Computed values

| Compound | Case | Theory | Remark | C_Q(¹⁷O) [MHz] |
|---|---|---|---|---|
| amorphous phase of InGaZnO₄ (3 K/ps quench) | O atom (bonded to 3 In and 1 Ga at 1.98 to 2.34 Å), pristine structure from quench run 5 | r2SCAN with semicore states | such values missed their lab check; a learned potential made the glass | -2.74 |